Within DFT (r2SCAN), monoclinic Mg3ZnO4 (Cm) (remark: doubtful: it includes the strain energy of another functional's geometry) is found to have a formation energy of -2.61 eV per atom. tetragonal LaSc (P4/mmm) (+2% isotropic strain within the (001) plane) was studied in DFT (r2SCAN) (remark: doubtful: it relaxed to a cell whose proportions differ from the given one's by over 8%; without LO-TO splitting), where its highest zone-center phonon frequency equals 164 cm⁻¹. orthorhombic SnSiO4 (Cmmm) (-0.5% isotropic strain within the (010) plane) was studied in rigid-ion Morse (force field) (remark: without LO-TO splitting), where its highest zone-center phonon frequency equals 949 cm⁻¹. rhombohedral Al2S3 (R-3) (at the lattice parameters of Cr2S3) was studied in DFT (LDA), where its mean distance to the nearest neighbour equals 2.278 Å and its mean distance from the Al site to its 6 nearest neighbours equals 2.314 Å. tetragonal MoAs (I4_1md) (+0.5% isotropic strain within the (001) plane) was studied in r2SCAN+rVV10, where its density of states within about 0.2 eV of the Fermi level equals 0.633 states/eV per atom and its mean Fermi velocity equals 3.772 10⁵ m/s. cubic Y2Mn2O7 (Fd-3m) was studied in DFT-PBEsol, where its hole mass (harmonic mean over directions) equals 1.954 m_e and its largest spin moment on one atom equals 2.775 μB. Within PET-MAD-S 1.6 (machine-learned potential), trigonal Pb2CdS3 (P-3m1) is found to have a volume of 24.4 Å³ per atom. monoclinic Ni2PtPd (C2/m) ((001) biaxial strain, ε∥ = -3%, ε⊥ = 0) was studied in DFT-PBEsol, where its calculated band gap equals 0.00 eV.